Computed values

According to r2SCAN, a neutral cadmium vacancy (site 1 of 2) in ordered Cd0.4Zn0.6S [Cm] (30-atom simulation cell) (remark: doubtful: the moment doesn't fit the electron count, so bands are partly filled on this k-mesh) has a total spin moment ms of the cell of 1.358 Bohr magnetons and a largest atomic spin magnetic moment of 0.215 Bohr magnetons.
At the optB88-vdW level, a substitutional hafnium impurity at the yttrium site (site 2 of 2) in BrHIY [P-6m2] (1/8 substitution) (remark: doubtful: it includes the strain energy of another functional's geometry) shows a substitutional energy of 3.2 eV.
At the optPBE-vdW level, Pb substituting for Tl in TlGeI3 [Pnma] (1 in 8) shows a substitutional energy of 1.5 eV.
According to HSEsol, the (11-20) surface plane of ordered AlAs0.25Sb0.75 [P3m1] (10.6 Å slab) has a calculated minimum direct band gap of 1.874 eV.
According to r2SCAN, Ba2V2O7 [C2/m] has a lattice parameter a of 8.005 Å, a lattice parameter b of 10.13 Å, a c-axis length of 5.052 Å and a conventional unit cell angle β of 99.84 °.
At the HSE06 level, a substitutional indium impurity at the gallium site (site 3 of 3) in B2Ga3P5 [R3m] (1/9 substitution) shows a calculated largest spacing between adjacent energy levels near the Fermi level of 1.266 eV and a calculated energy of the lowest unoccupied state relative to the highest occupied state of 1.266 eV.
According to PBEsol, Al2CrFeMg2O8 [Imm2] (remark: not the ground state) has a DOS within ~0.4 eV of EF of 0.361 states/eV per atom, a spin polarization near EF of -5.53 %, a modulus of rigidity (Hill average) of 66.25 GPa, a Young's modulus E in the Hill approximation of 177.6 GPa, a max. Γ phonon freq. (computed cell) of 722.2 cm⁻¹ and a largest atomic spin magnetic moment of 3.606 Bohr magnetons.
At the LDA level, the (100) surface of Ag2CuSnSe4 [I-42m] (8.5 Å film) shows a DOS within ~0.2 eV of EF of 0.488 states/eV per atom.
At the HSE06 level, the (110) surface of Cs2KCrBr6 [Fm-3m] (11.8 Å film) shows an ionization potential (IP) of 6.6 eV.
At the r2SCAN level, the (001) surface plane of AuCo8 [I4/mmm] (3.5 Å slab) shows a DOS within ~0.2 eV of EF of 0.581 states/eV per atom, a spin polarization near EF of -77.16 % and a largest atomic spin magnetic moment of 2.033 Bohr magnetons.
According to r2SCAN, a substitutional sulfur impurity at the chlorine site (next to 1 V) in Cl3FK2V [Immm] (1/15 substitution) (remark: not the ground state) has a substitutional energy of 1.6 eV.
According to HSE06, a neutral nitrogen vacancy (site 2 of 4) in N3Nb2Ta [P-3m1] (48-atom simulation cell) has a DOS within ~0.4 eV of EF of 0.151 states/eV per atom.
At the PBEsol level, a substitutional cadmium impurity at the copper site in Cu2GeS3 [Imm2] (1/10 substitution) shows a DOS within ~0.4 eV of EF of 0.143 states/eV per atom.
According to r2SCAN, a substitutional cobalt impurity at the niobium site in rhombohedral perovskite KNbO3 (1/7 substitution) has a lattice parameter a of 5.658 Å, a c-axis length of 6.974 Å, a mean distance between the dopant and its 6 nearest neighbours of 1.980 Å and a lattice volume change on a per-atom basis of -0.917 %.
According to PBEsol, LaO6Ti2 [I-42m] has a heat of formation of -2.9 eV atom⁻¹.
According to r2SCAN+D3(BJ), the (11-20) surface plane of ordered Cd0.8Zn0.2Se [R3m] (6.3 Å slab) has a calculated minimum direct band gap of 1.931 eV.
At the AM05 level, a neutral cobalt antisite on the aluminum site (site 1 of 3) in Al5Co4Nb [P4/mmm] (40-atom host supercell, chemical potentials taken from the elemental phases) (remark: doubtful: it includes the strain energy of another functional's geometry) shows a defect formation energy of 2.1 eV.
At the PET-OMAD-S (machine-learned potential) level, CuSiSr2 [R3m] shows a modulus of rigidity (Hill average) of 36.09 GPa, a Young's modulus E in the Hill approximation of 80.66 GPa, a c11 of 72.70 GPa, a c12 of 12.28 GPa, a c13 of 6.80 GPa and a c33 of 126.9 GPa.
At the r2SCAN level, FeLa [R-3m] (remark: doubtful: it relaxed to a cell whose proportions differ from the given one's by over 8%) shows a net magnetization of 0.9 Bohr magnetons per atom.
According to r2SCAN, Au2TiZn2 [Cmcm] has a lattice parameter a of 4.224 Å, a lattice parameter b of 17.38 Å, a c-axis length of 4.319 Å, a crystal density of 12.00 g/cm^3, an average nearest-neighbor distance of 2.688 Å and a shortest interatomic distance d_min of 2.678 Å.
At the HISS level, the (110) surface plane of ordered GaP0.5Sb0.5 [I-42d] (8.2 Å slab) shows an ionization potential (IP) of 5.5 eV.
According to EV93, the (010) surface plane of GaO4Ta [Pna21] (13.9 Å slab) has an ionization potential (IP) of 7.5 eV.
At the SevenNet-0 (machine-learned potential) level, the (100) surface plane of Pt2ScZn [I-4m2] (7.6 Å slab) shows a surface energy of 1.4 J/m^2.
At the r2SCAN level, PdPS [P213] shows a lattice parameter a of 5.856 Å.